Calculated properties

| formula | space group | functional | energy above the convex hull [meV/atom] | E_coh [eV/atom] | ρ [g/cm^3] |
|---|---|---|---|---|---|
| BaLa2BeS5 | P2_1/c, monoclinic | DFT-r2SCAN | 0.0 | 5.42 | 4.64 |